formula & symmetry & system & method & remark & result \\
\hline
Cd$_2$HgZnTe$_4$ & Pm, No. 6 & substitutional copper on the mercury site, substituted fraction x = 1/4 & DFT-HSE06 & - & calculated width of the largest electronic gap close to E$_F$ 1.177 eV; calculated E$_{gap}$ (HOMO-LUMO) 0.000 eV \\
Na3Ba3AsSb2 & P-62m & - & DFT-HSE06 & - & atomic volume 33.9 A^3/atom \\
silver metaborate & C2/m, No. 12 & - & DFT-HSE06 & - & calculated width of the largest electronic gap close to E$_F$ 3.245 eV; calculated E$_{gap}$ (HOMO-LUMO) 3.245 eV \\
CoCr$_2$Se$_4$ & C2/m, No. 12 & - & SOGGA & - & magnetization M 0.98 μB/atom \\
La$_8$As$_3$PSe$_4$ & R$\bar{3}$m, No. 166 & neutral phosphorus-on-arsenic antisite defect, 32-atom simulation cell, with respect to the elemental phases & PET-MAD-S 1.6 (machine-learned potential) & - & formation energy E$_f$ -0.03 eV \\
CaYIr & - & (110) film, about 7 Å thick & SCAN+rVV10 & - & electron affinity 3.13 eV \\
InAl7P4As4 & Pm & neutral Al interstitial, 32-atom cell & DFT-r2SCAN & - & maximum host-atom displacement Δr$_{max}$ 0.176 Å \\
PdAu$_2$Zn$_5$ & C2/m, No. 12 & substitutional indium on the palladium site, substituted fraction x = 1/4 & DFT-PBEsol & - & energy of substitution 1.91 eV \\
YRh$_2$PdGa$_4$ & R$\bar{3}$m, No. 166 & (11$\bar{2}$0)-oriented surface, 10.5-Å-thick slab & DFT-r2SCAN & - & E$_{surf}$ 1.37 J m-2 \\
HfRhNi$_2$ & P4/mmm, No. 123 & substitutional silver on the rhodium site, substituted fraction x = 1/8 & DFT-PBEsol & doubtful: two programs disagree under PBEsol & total magnetic moment per cell 0.000 μ_B \\
CoNiCu$_2$ & R$\bar{3}$m, No. 166 & (11$\bar{2}$0)-oriented surface, 3.7-Å-thick slab & DFT-HSE06 & - & calculated E$_{gap}$ 0.00 eV \\
GaAl2BP4 & P3m1 & Zn substituting for B, 1 in 4 & DFT-HSE06 & - & calculated width of the largest electronic gap close to E$_F$ 0.991 eV; calculated E$_{gap}$ (HOMO-LUMO) 0.000 eV \\
CsRbSrSe$_2$O$_8$ & R3m, No. 160 & - & PBE0 & doubtful: it includes the strain energy of another functional's geometry & enthalpy of mixing ΔH$_{mix}$ from the R$\bar{3}$m end members Rb$_2$SrSe$_2$O$_8$ and Cs$_2$SrSe$_2$O$_8$ 3.098 meV/atom \\
Pd$_2$AuCuSn$_4$ & P$\bar{3}$m1, No. 164 & (11$\bar{2}$0)-oriented surface, 10.3-Å-thick slab & HSEsol & - & D(E) averaged from about 0.2 eV below to about 0.2 eV above E$_F$ 0.396 states/eV per atom \\
KAl2NbO6 & C2/c & (001) surface, 8.5 Å film & HISS+SOC & - & ionization energy 7.74 eV \\
Ag4Hg2SiGeS6Te2 & Pm & - & PET-OMat-S+D3(BJ) (machine-learned potential) & - & ΔE$_f$ -0.25 eV/atom \\
InAl$_8$ & I4/mmm, No. 139 & (001)-oriented surface, 6.0-Å-thick slab & DFT-HSE06 & - & work function φ 4.51 eV \\
Sc$_4$AsTe$_2$Se$_2$ & C2/m, No. 12 & - & DFT-PBEsol & - & aggregate compressional wave velocity V$_P$ 4.637 km s⁻¹; isotropic aggregate V$_S$ 2.766 km s⁻¹; θ$_D$ from the mean sound velocity 318.3 K \\
NbWMo$_2$Se$_8$ & Imm2, No. 44 & neutral selenium-site vacancy (site 2 of 4), 24 atoms/cell & DFT-r2SCAN & doubtful: the cell's symmetry or starting geometry may have kept it from a lower structure & D(E) averaged from about 0.4 eV below to about 0.4 eV above E$_F$ 0.337 states/eV per atom \\
Pd3InSn2 & Cmcm & (100) surface, 12.2 Å film & AM05 & - & work function φ 4.24 eV \\
BaNbP2O8 & P-3m1 & - & SevenNet-0 (machine-learned potential) & - & Voigt–Reuss–Hill shear modulus 17.22 GPa; Hill-averaged Young's modulus 47.38 GPa; elastic stiffness constant C$_{11}$ 107.5 GPa; elastic stiffness constant C$_{12}$ 77.39 GPa; elastic stiffness constant C$_{13}$ 41.76 GPa; elastic stiffness constant C$_{33}$ 69.75 GPa \\
In$_2$SnBr$_2$I$_2$ & P$\bar{1}$, No. 2 & neutral bromine-on-iodine antisite defect, 35 atoms/cell & HISS & - & calculated width of the largest electronic gap close to E$_F$ 1.901 eV; calculated E$_{gap}$ (HOMO-LUMO) 1.901 eV \\
LiLuSTe & P3m1, No. 156 & (11$\bar{2}$0)-oriented surface, 8.2-Å-thick slab & DFT-HSE06 & - & electron affinity 2.68 eV \\
ZrIr$_2$Si & - & (001) film, ≈10-Å-thick layer with the outermost Ir substituted by Co, indices in the ordered crystal's lattice basis & MS-PBEl & - & work function φ 3.79 eV \\
In5GaP3As3 & Pmm2 & Ge substituting for P (site 3 of 3), 1 in 6 & DFT-r2SCAN & - & unit-cell edge length a 4.156 Å; cell length b 4.197 Å; length of lattice vector c 18.14 Å; mean distance between the dopant and its 4 nearest neighbours 2.612 Å; relative change in volume per atom 0.966 % \\
Fe$_8$Co & I4/mmm, No. 139 & - & SevenNet-0 (machine-learned potential) & - & atomic volume 11.3 A^3/atom \\
Ni$_6$Zn$_2$Ge & P$\bar{6}$2m, No. 189 & - & PET-OMat-S (machine-learned potential) & - & atomic volume 11.7 A^3/atom \\
KTlS & P2$_1$/m, No. 11 & (100)-oriented surface, 11.1-Å-thick slab & DFT-HSE06 & - & calculated E$_{gap}$ 2.18 eV \\
Sc$_2$AsSe & - & (11-20) film, ~10 Å slab cut parallel to {110} of the cubic parent structure, with Bi occupying the outermost Sc sites & DFT-HSE06 & - & calculated E$_{gap}$ 0.00 eV \\
4H-germanium carbide & - & neutral germanium-site vacancy (site 1 of 2), 32 atoms/cell & DFT (LDA) & doubtful & total magnetic moment per cell 0.438 μ_B; max. atomic spin moment m$_s$ 0.124 μ_B \\
Cu$_5$AgZnO$_8$ & Immm, No. 71 & - & DFT-r2SCAN & doubtful: the cell and its end members may not have kept one structure & enthalpy of mixing ΔH$_{mix}$ from the Fm$\bar{3}$m end members Cu$_6$ZnO$_8$ and Ag$_6$ZnO$_8$ 2.476 meV/atom \\
HfMoSn2Se8 & - & Ga substituting for Sn in a sheet, 1 in 6 & DFT-r2SCAN & doubtful: the cells may differ in a second way, such as a distortion that only some of them made, so their differences needn't come from the stated change & energy of substitution -0.10 eV \\